{"compound": "m-HfO2 (-111) slab in vacuum (P21/c, 6 cation layers)", "system": "adsorbate-free, 2 Gd substituted for Hf and 1 O removed per 44 Å² cell, Gd one cation layer below the outermost", "method": "r²SCAN+rVV10", "remark": "this method missed its lab check; includes a move of the O vacancy to the surface", "segregation energy E_seg relative to the centre of the film (negative if favourable) [eV per Gd]": -0.534}